Calculated properties

Calculations on TiCrC2 in R3m with r2SCAN+rVV10 yield a cell volume per atom of 9.2 Å3/atom.
With DFT (LDA), we obtain for Cd₆S₅Se in No. 12 a cell volume per atom of 19.9 Å3/atom.